ωB97M-V/SMD//B3LYP-D4 predicts that the second intermediate in the aqueous cleavage of the Ti-N bond of Ti(OH)3-NHTi(OH)3 (a cluster model of the oxidised surface of a nitride of Ti) by two HF (3 further explicit waters, etchant at 1 mol/L, its parts already together, a path on which the metal first binds the new group; at this point: with the bond whole and a new group other than water on the metal) has a Wiberg index of the scissile Ti–N bond to the leaving group of 0.44, a q_IAO(central Ti) of 1.48 e and an IAO charge on the leaving N of -0.94 e. r2SCAN on r2SCAN+rVV10 geometries predicts that one He atom in Si₂N₂O (amorphous) (guest in the most stable position of one cell, its centre 2.76 Å from the nearest atom of the empty glass, nearest guest–host pair He–N at 2.78 Å) (remark: not checked against measurements; a learned potential made the glass) has a dissolution energy (referenced to the free gas, negative if favorable) of 0.06 eV.